Calculations on TiPtHg (P4/nmm, #129) with optB86b-vdW yield an electronic density of states near the Fermi level (within about 0.2 eV) of 0.918 states/eV per atom.